Simulation summary

- OH-terminated amorphous SiO2 (4.1 OH nm⁻²), reaction O-H* + Ru(EtCp)2 → O-Ru(EtCp)* + EtCpH (Ru(EtCp)2 = bis(ethylcyclopentadienyl)ruthenium) at a full inhibitor layer of butanoic acid (bound by nPrCOOH + OH* → C4H7O2* + H2O; 3.4 per nm²), less one molecule per cell,, 1.45 nm² cell: r2SCAN+rVV10 (remark: not checked against measurements; an unconfirmed saddle; one patch of a glass that a learned potential made; the slab has a lower form) transition-state energy (relative to the separated reactants) 1.19 eV, activation barrier (from the adsorbed state) 2.00 eV